TASK gives LiIr3 [Imm2] (remark: not checked against measurements) a specific Sharvin conductance, (111) plane of 1.10 ×10¹⁵ S/m² and a direction-averaged specific Sharvin conductance of 0.972 ×10¹⁵ S/m².
DFT-PBEsol predicts that Lu<sub>2</sub>Ni<sub>2</sub>In [Cmmm] (with b the longer of the a and b axes) (remark: not checked against measurements) has a specific Sharvin conductance, (001) plane of 0.554 ×10¹⁵ S/m², a specific Sharvin conductance, (100) plane of 0.640 ×10¹⁵ S/m², a specific Sharvin conductance, (010) plane of 0.328 ×10¹⁵ S/m², a specific Sharvin conductance, (110) plane of 0.636 ×10¹⁵ S/m², a specific Sharvin conductance, (101) plane of 0.685 ×10¹⁵ S/m² and a specific Sharvin conductance, (011) plane of 0.559 ×10¹⁵ S/m².
DFT-HSE06 predicts that CaCu9Cd2 [P4/mbm] (r2SCAN structure) has a specific Sharvin conductance, (001) plane of 0.613 ×10¹⁵ S/m², a specific Sharvin conductance, (100) plane of 0.708 ×10¹⁵ S/m², a specific Sharvin conductance, (110) plane of 0.691 ×10¹⁵ S/m², a specific Sharvin conductance, (101) plane of 0.645 ×10¹⁵ S/m² and a specific Sharvin conductance, (111) plane of 0.670 ×10¹⁵ S/m².
DFT-PBEsol predicts that Nb3B4 [Immm] (remark: not checked against measurements) has a specific Sharvin conductance, (001) plane of 0.636 ×10¹⁵ S/m², a specific Sharvin conductance, (100) plane of 0.829 ×10¹⁵ S/m², a specific Sharvin conductance, (010) plane of 0.739 ×10¹⁵ S/m², a specific Sharvin conductance, (110) plane of 0.743 ×10¹⁵ S/m², a specific Sharvin conductance, (101) plane of 0.821 ×10¹⁵ S/m² and a specific Sharvin conductance, (011) plane of 0.735 ×10¹⁵ S/m².
DFT-HSE06 gives monoclinic cobalt monogermanide [C2/m] (remark: not checked against measurements; this method has a lower state, which isn't used) a specific Sharvin conductance, (001) plane of 0.445 ×10¹⁵ S/m², a specific Sharvin conductance, (100) plane of 0.286 ×10¹⁵ S/m², a specific Sharvin conductance, (010) plane of 0.949 ×10¹⁵ S/m², a specific Sharvin conductance, (110) plane of 0.906 ×10¹⁵ S/m², a specific Sharvin conductance, (101) plane of 0.423 ×10¹⁵ S/m² and a specific Sharvin conductance, (011) plane of 0.829 ×10¹⁵ S/m².